{"formula": "gaseous MoO2H(iPr-amd)⁻", "case": "doublet, anion of: (N,N'-diisopropylacetamidinato)hydridodioxomolybdenum", "xc": "ωB97X-D3(BJ)", "Hirshfeld charge on Mo [e]": 0.63, "Hirshfeld charge on each O atom [e]": -0.49, "charge from Hirshfeld population analysis on the lone H bound to the central Mo [e]": -0.17, "Hirshfeld charge on the N,N'-di-iso-propylacetamidinate [e]": -0.49, "Mo Hirshfeld spin population": 0.81, "Hirshfeld spin on each O": 0.03}